With r2SCAN+rVV10, we obtain for the reaction Zn-O + H2 → Zn-H + H-O of one molecule with one Zn-O bond in Zn$_{2}$SiO$_{4}$ (amorphous) (initial state, molecule next to a typical 1.94 Å bond, attacked Zn [4 O], leaving O [1 Si, 2 Zn, 101° and 134° to the bond]) (remark: a learned potential made the glass) a Bader charge of the attacked Zn of 1.35 e, a Bader charge of the leaving O of -1.47 e, a Bader charge of the molecule's attacking H of 0.03 e and a Bader charge of the transferred H of -0.03 e.